Q: What does r2SCAN give for HP-Bi2O3 (space group P31c) (remark: without LO-TO splitting)?
A: The highest zone-center phonon is 566 cm⁻¹.

Task: estimate the r2SCAN result for FeSi-type RuSi (space group P213).
Answer: mean phonon frequency (Ru) 212 cm-1 and mean phonon frequency (Si) 329 cm-1